Simulation summary

Formula	System	Functional	Remark	Result
unsupported (011) nanosheet comprising 8 cationic layers of orthorhombic Pca21-HfO2	c-axis polarization, 1 NH3 added to each side of the slab, in-plane cell area 37 Å²	r²SCAN+rVV10	not checked against measurements; it may have no barrier to the lower form; only metastable	change from the bulk in the spacing between cation layers 7 and 8 (counted from the polarization's positive face) -11.1 %
an N vacancy near the interface of Si3N4 on Si(001)	2.3 Å into the amorphous Si3N4 from interface 2, at a site bonded to 3 Si	HSE06 hybrid DFT	one site in one model; this method missed its lab check	isotropic Si-29 hyperfine coupling of the atom with the most spin (charge state 0) -217.2 MHz